Calculated properties

Ca4As2HBr (R-3m) | DFT (PBEsol) | Debye temperature from elastic constants 264.4 K
LiAgTe (P-6m2) | PET-OMAD-S (machine-learned potential) | mean atomic volume 24.9 Å^3/atom
cubic perovskite strontium metasilicate, at 5 GPa | r2SCAN+D4 (remark: without LO-TO splitting) | ω_max(Γ) 668 1/cm
Ta3AlB8 (P6/mmm) | HSE06 hybrid DFT | mean atomic volume 9.0 Å^3/atom
CaZn2Bi2 (C2/m) | HSE06 hybrid DFT | D(E) averaged from about 0.4 eV below to about 0.4 eV above EF 0.046 states/eV per atom
ordered Sr2AsCl0.5Br0.5 (P2/m), +1% biaxial strain in the (100) plane | r2SCAN meta-GGA | a 7.668 Å | b-axis length 4.579 Å | unit-cell parameter c 7.931 Å | density ρ 3.911 g/cm³ | average distance from each atom to its closest neighbor 3.133 Å | distance from chlorine to the closest atom in its first coordination shell 3.325 Å
Pd2CuSn4 (R-3m), +3.6% shear strain between [0001] and [1-100] | r2SCAN+SOC | D(E) averaged from about 0.2 eV below to about 0.2 eV above EF 0.351 states/eV per atom
BiInSe3 (P21/m) | DFT-LDA | effective mass of electrons 0.10 m_e